[PBEsol] polar orthorhombic (Pca2_1) Hf0.5Zr0.5O2, Si on 3.12% of cation sites, uncompensated O vacancies on 3.12% of O sites, fully relaxed Zr16Hf15SiO62 supercell, one special quasi-random structure (remark: not checked against measurements): Hill bulk modulus = 190 GPa, Hill shear modulus = 100 GPa
[r2SCAN] polar orthorhombic (Pca21) ZrO2 with Fe on 6.25% of the cation sites and compensating vacancies on 1.56% of the O sites, stress-free, one quasi-random Zr30Fe2O63 cell (remark: not checked against measurements): Hill bulk modulus = 197 GPa, Hill shear modulus = 93 GPa
[r²SCAN+rVV10] Ca-doped polar orthorhombic (Pca2_1) Hf0.5Zr0.5O2 with Ca on 3.12% of cation sites, compensating vacancies on 1.56% and uncompensated vacancies on 3.12% of the O sites, fully relaxed Zr16Hf15CaO61 supercell, one special quasi-random structure (remark: not checked against measurements): Hill bulk modulus = 215 GPa, Hill shear modulus = 104 GPa
[r²SCAN+rVV10] tetragonal P42/nmc HfO2 with Sc and W substituting 6.25% and 3.12% of the cations, respectively, fully relaxed Hf29Sc2WO64 supercell, one special quasi-random structure (remark: not checked against measurements): Hill bulk modulus = 192 GPa, Hill shear modulus = 51 GPa
[LDA] vacancy-compensated Sm-doped Pca2₁ HfO2, Sm on 6.25% of cation sites and vacancies on 1.56% of O sites, fully relaxed Hf30Sm2O63 supercell, one special quasi-random structure (remark: not checked against measurements): Hill bulk modulus = 225 GPa, Hill shear modulus = 109 GPa
[r²SCAN+rVV10] P21/c Hf0.5Zr0.5O2 with 6.25% of the cations replaced by Lu and 6.25% by Ta, fully relaxed Hf14Zr14Lu2Ta2O64 supercell, one special quasi-random structure (remark: not checked against measurements): Hill bulk modulus = 177 GPa, Hill shear modulus = 97 GPa
[r²SCAN+rVV10] tetragonal (P42/nmc) phase of Hf0.25Zr0.75O2 doped with Ca on 3.12% of cation sites, with 1.56% of the O sites vacant for charge compensation, fully relaxed Zr24Hf7CaO63 supercell, one special quasi-random structure (remark: not checked against measurements): Hill bulk modulus = 190 GPa, Hill shear modulus = 73 GPa
[r²SCAN+rVV10] P21/c HfO2 with 12.5% of the cations replaced by La and 6.25% by W, fully relaxed Hf26La4W2O64 supercell, one special quasi-random structure (remark: not checked against measurements; the monoclinic phase is strongly distorted): Hill bulk modulus = 162 GPa, Hill shear modulus = 67 GPa
[PBEsol] polar orthorhombic (Pca21) ZrO2 with La on 3.12% of the cation sites and Cl on 1.56% of the anion sites, stress-free, one quasi-random Zr31LaO63Cl cell (remark: not checked against measurements): Hill bulk modulus = 195 GPa, Hill shear modulus = 97 GPa
[HSE06] vacancy-compensated Pb-doped Pca2₁ HfO2, Pb on 6.25% of cation sites and vacancies on 3.12% of O sites, fully relaxed Hf30Pb2O62 supercell, one special quasi-random structure (remark: not checked against measurements): Hill bulk modulus = 187 GPa, Hill shear modulus = 103 GPa
[HSE06] vacancy-compensated Be-doped Pca2₁ HfO2, Be on 6.25% of cation sites and vacancies on 3.12% of O sites, fully relaxed Hf30Be2O62 supercell, one special quasi-random structure (remark: not checked against measurements): Hill bulk modulus = 194 GPa, Hill shear modulus = 96 GPa
[r²SCAN+rVV10] Y-doped monoclinic HfO2 (P21/c) with 6.25% of cation sites doped, charge-compensating O vacancies on 1.56% of O sites and uncompensated O vacancies on a further 3.12%, fully relaxed Hf30Y2O61 supercell, one special quasi-random structure (remark: not checked against measurements): Hill bulk modulus = 171 GPa, Hill shear modulus = 95 GPa
[HSE06] vacancy-compensated Cd-doped Pca2₁ ZrO2, Cd on 9.38% of cation sites and vacancies on 4.69% of O sites, fully relaxed Zr29Cd3O61 supercell, one special quasi-random structure (remark: not checked against measurements; the polar phase is strongly distorted): Hill bulk modulus = 182 GPa, Hill shear modulus = 77 GPa
[LDA] vacancy-compensated Ni-doped Pca2₁ Hf0.5Zr0.5O2, Ni on 6.25% of cation sites and vacancies on 3.12% of O sites, fully relaxed Hf15Zr15Ni2O62 supercell, one special quasi-random structure (remark: not checked against measurements; the gap is narrow, which makes responses unsure): Hill bulk modulus = 220 GPa, Hill shear modulus = 97 GPa
[r2SCAN] vacancy-compensated Lu-doped Pca2₁ ZrO2, Lu on 18.8% of cation sites and vacancies on 4.69% of O sites, fully relaxed Zr26Lu6O61 supercell, one special quasi-random structure (remark: not checked against measurements; the polar phase is strongly distorted): Hill bulk modulus = 190 GPa, Hill shear modulus = 82 GPa
[r2SCAN] polar orthorhombic (Pca21) Hf0.5Zr0.5O2 with Dy on 6.25% of the cation sites and compensating vacancies on 1.56% of the O sites, stress-free, one quasi-random Hf15Zr15Dy2O63 cell (remark: not checked against measurements): Hill bulk modulus = 207 GPa, Hill shear modulus = 102 GPa
[r²SCAN+rVV10] monoclinic (P21/c) HfO2 with Sn on 12.5% of the cation sites, stress-free, one quasi-random Hf28Sn4O64 cell (remark: not checked against measurements): Hill bulk modulus = 185 GPa, Hill shear modulus = 96 GPa
[r2SCAN] Te-alloyed polar Pca2₁ Hf0.5Zr0.5O2 with Te on 3.12% of cation sites, fully relaxed Zr16Hf15TeO64 supercell, one special quasi-random structure (remark: not checked against measurements): Hill bulk modulus = 208 GPa, Hill shear modulus = 110 GPa
[r2SCAN] Pca2₁ Hf0.5Zr0.5O2 with La on 6.25% and Ta on 6.25% of the cation sites, fully relaxed Hf14Zr14La2Ta2O64 supercell, one special quasi-random structure (remark: not checked against measurements): Hill bulk modulus = 198 GPa, Hill shear modulus = 102 GPa
[r²SCAN+rVV10] vacancy-compensated Ga-doped Pca2₁ Hf0.75Zr0.25O2, Ga on 6.25% of cation sites and vacancies on 1.56% of O sites, fully relaxed Hf23Zr7Ga2O63 supercell, one special quasi-random structure (remark: not checked against measurements): Hill bulk modulus = 209 GPa, Hill shear modulus = 101 GPa
[r²SCAN+rVV10] monoclinic (P21/c) Hf0.5Zr0.5O2 with Ga on 6.25% of the cation sites and F on 3.12% of the anion sites, stress-free, one quasi-random Hf15Zr15Ga2O62F2 cell (remark: not checked against measurements): Hill bulk modulus = 194 GPa, Hill shear modulus = 89 GPa
[LDA] La,Si-codoped polar orthorhombic (Pca2_1) HfO2 with La on 6.25% and Si on 3.12% of the cation sites and compensating vacancies on 1.56% of the O sites, fully relaxed Hf29La2SiO63 supercell, one special quasi-random structure (remark: not checked against measurements; a more distorted form of the stress-free polar phase is lower): Hill bulk modulus = 222 GPa, Hill shear modulus = 99 GPa
[HSE06] Pca2₁ Hf0.5Zr0.5O2 with Sc on 3.12% and Ta on 3.12% of the cation sites, fully relaxed Hf15Zr15ScTaO64 supercell, one special quasi-random structure (remark: not checked against measurements): Hill bulk modulus = 212 GPa, Hill shear modulus = 113 GPa
[r²SCAN+rVV10] Al,Gd-codoped polar orthorhombic (Pca2_1) HfO2 with Al on 3.12% and Gd on 3.12% of the cation sites and compensating vacancies on 1.56% of the O sites, fully relaxed Hf30AlGdO63 supercell, one special quasi-random structure (remark: not checked against measurements): Hill bulk modulus = 212 GPa, Hill shear modulus = 108 GPa
[r2SCAN] Pca2₁ HfO2 with Lu on 12.5% and Ta on 12.5% of the cation sites, fully relaxed Hf24Lu4Ta4O64 supercell, one special quasi-random structure (remark: not checked against measurements): Hill bulk modulus = 207 GPa, Hill shear modulus = 111 GPa
[PBEsol] polar orthorhombic (Pca21) Hf0.5Zr0.5O2 with V on 12.5% of the cation sites and compensating vacancies on 3.12% of the cation sites, stress-free, one quasi-random Zr14Hf13V4O64 cell (remark: not checked against measurements; uncertain, as one strain is very soft): Hill bulk modulus = 100 GPa, Hill shear modulus = 47 GPa
[r²SCAN+rVV10] polar orthorhombic Hf0.75Zr0.25O2 (S.G. 29, Pca21), 4.69% O site vacancies, uncompensated, fully relaxed Hf24Zr8O61 supercell, one special quasi-random structure (remark: not checked against measurements): Hill bulk modulus = 214 GPa, Hill shear modulus = 111 GPa
[r²SCAN+rVV10] Sb-doped monoclinic ZrO2 (P21/c) with Sb on 12.5% of cation sites and charge-compensating vacancies on 3.12% of O sites, fully relaxed Zr28Sb4O62 supercell, one special quasi-random structure (remark: not checked against measurements): Hill bulk modulus = 176 GPa, Hill shear modulus = 76 GPa
[r²SCAN+rVV10] Y,Ge-codoped polar orthorhombic (Pca2_1) ZrO2 with Y on 6.25% and Ge on 3.12% of the cation sites and compensating vacancies on 1.56% of the O sites, fully relaxed Zr29Y2GeO63 supercell, one special quasi-random structure (remark: not checked against measurements): Hill bulk modulus = 200 GPa, Hill shear modulus = 91 GPa
[r²SCAN+rVV10] vacancy-compensated Sm-doped Pca2₁ Hf0.5Zr0.5O2, Sm on 12.5% of cation sites and vacancies on 3.12% of O sites, fully relaxed Hf14Zr14Sm4O62 supercell, one special quasi-random structure (remark: not checked against measurements; the polar phase is strongly distorted): Hill bulk modulus = 207 GPa, Hill shear modulus = 90 GPa
[PBEsol] polar orthorhombic (Pca2_1) ZrO2, Si on 6.25% of cation sites, uncompensated O vacancies on 1.56% of O sites, fully relaxed Zr30Si2O63 supercell, one special quasi-random structure (remark: not checked against measurements): Hill bulk modulus = 188 GPa, Hill shear modulus = 83 GPa
[LDA] polar orthorhombic (Pca21) Hf0.5Zr0.5O2 with Al on 3.12% of the cation sites and Ta on 3.12% of the cation sites, stress-free, one quasi-random Hf15Zr15AlTaO64 cell (remark: not checked against measurements): Hill bulk modulus = 225 GPa, Hill shear modulus = 112 GPa